Calculated properties

tetragonal AgPbSeF (P4/nmm) (-1.5% biaxial strain in the (001) plane, other dimensions held) was studied in PBEsol, where its static relative permittivity equals 46.5.
orthorhombic Ba₃Sn₂O₇ (Cmmm) (+2% biaxial strain in the (001) plane) was studied in r²SCAN, where its static relative permittivity equals 23.6.